formula  space group  case  theory  result
zirconium niobium ruthenium silicide (Zr2NbRu3Si3)  Amm2  -3% uniaxial deformation along [010]  PBEsol  average DOS within approximately ±0.2 eV of the Fermi level 0.588 states/eV per atom; strain energy 10.81 meV per atom; uniaxial stress σ (positive in tension) -7.664 GPa
lead hafnium niobium oxide (Pb3HfNb2O9)  Cmmm  (100) in-plane biaxial strain of -1%  TPSS  average DOS within approximately ±0.4 eV of the Fermi level 0.280 states/eV per atom